Computed values

Calculations on Ba substituting for Sr in Sr2SnO4 (Cmce) (1 in 8) with r²SCAN yield a lattice parameter a of 5.741 angstrom, a b-axis length of 12.65 angstrom, a c of 5.808 angstrom, a mean distance between the dopant and its 8 nearest neighbours of 2.798 angstrom and a change in cell volume per atom of 1.345 %.

With HISS+SOC, we obtain for Mg₂HfO₄ (100) (C2/m) (slab thickness = 21.1 Å) (remark: doubtful: it includes the strain energy of another functional's geometry) a surface energy of 0.79 J/m^2.